Calculated properties

wurtzite GaN, F_N-F_N pair, charge +1, spin 1/2, about C1 symmetry, nucleus: Ga with 1 F at 1.88 Å, 2 N at 1.92 to 1.93 Å and 1 Ga at 2.51 Å, 3.19 Å from the atom with the most spin
functional: DD-PBE0 on HSE06 geometries
remark: this charge is never the stable one
quadrupole coupling eQVzz/h of ⁶⁹Ga: 47.8 MHz
net spin on the atom (in its Voronoi cell): 0.159 electrons

beta-Ga2O3 in C2/m, Li_Ga-V_O pair, charge +1, spin 1/2, on the Ga site with 4 O at a mean 1.84 Å and the O site with 3 Ga at a mean 1.91 Å, about C1 symmetry, nucleus: Ga with 6 O at 1.92 to 2.07 Å, 2.03 Å from the atom with the most spin
functional: DD-PBE0 on HSE06 geometries
quadrupole coupling eQVzz/h of ⁶⁹Ga: -11.0 MHz
net spin on the atom (in its Voronoi cell): -0.006 electrons